Simulation summary

InGa₃Al₄SbAs₇ (P1); DFT-HSE06; energy of mixing from InGa3Al4As8 and InGa3Al4Sb8 in the C2 structure: 15.86 meV/atom